| Crystal | Symmetry | Functional | G-modulus [GPa] | Young's modulus of elasticity [GPa] | measured |
|---|---|---|---|---|---|
| RhIrO₃ | P2₁/c | r2SCAN | 119 | 312 | - |
| Cu3Ga4Al | R-3m | r2SCAN | 50 | 128 | - |
| SrBeO₂ | I-42d | r2SCAN | 58 | 151 | - |
| RbSrPd4 | F-43m | r2SCAN | 32 | 85 | - |
| BeRh₂O₄ | Fd-3m | r2SCAN | 105 | 272 | - |
| CoRhO₃ | Pna2₁ | r2SCAN | 142 | 362 | - |
| Be4P6N12S | P1 | r2SCAN | 90 | 218 | - |
| CaBeGe | P4/nmm | r2SCAN | 48 | 115 | - |
| NaLuS₂ (sodium lutetium sulfide) | R-3m | r2SCAN | 37 | 89 | - |
| PdPtCu | P2/m | r2SCAN | 71 | 192 | - |
| Na₃GaF₆ (sodium hexafluorogallate) | R3 | r2SCAN | 25 | 66 | - |
| delafossite AgLuO₂ | R-3m | r2SCAN | 33 | 90 | - |
| Y2BrF5 | P21/c | r2SCAN | 18 | 47 | - |
| Ba₂PtTiO₆ | Fm-3m | r2SCAN | 99 | 251 | - |
| Ir₅Ga₄Sn | I4mm | r2SCAN | 55 | 153 | - |
| SrYAsS | R3m | r2SCAN | 43 | 105 | - |
| cubic BaF2 | Fm-3m | r2SCAN | 26 | 67 | shear modulus = 25.1 GPa (frankdicksonite, 298 K), Young's modulus = 65.8 GPa |
| B4AsP3 | P3m1 | r2SCAN | 164 | 367 | - |
| IrB3S3 | Cm | r2SCAN | 139 | 326 | - |
| LiGaSi₂N₄ | Pm | r2SCAN | 120 | 296 | - |
| LiAl2PN4 | I-42m | r2SCAN | 115 | 287 | - |
| orthorhombic samarium orthoaluminate | - | r2SCAN | 125 | 309 | shear modulus = 123 GPa (perovskite, isotropic aggregate value) |
| LuOF (lutetium oxyfluoride) | F-43m | r2SCAN | 79 | 204 | - |
| Lu₂O₂S (lutetium oxysulfide) | P6₃/mmc | r2SCAN | 72 | 184 | - |